Compound  System  Method  Remark  Change in enthalpy on reaction, ΔH, at 298 K [eV]
the reaction Ru(acac)2(CO)2(g) + 6 HCOOH(g) → Ru(s) + 18 CO(g) + 13 H2(g)  acac: acetylacetonate  ωB97M-V with measured sublimation enthalpies  this method missed its lab check  14.81
the reaction Mo(CH2CHCHCH2)3(g) + 12 H2O(g) → Mo(s) + 12 CO(g) + 21 H2(g)  -  ωB97M(2) with measured sublimation enthalpies  the same calculation in ωB97M-V missed its lab check  12.96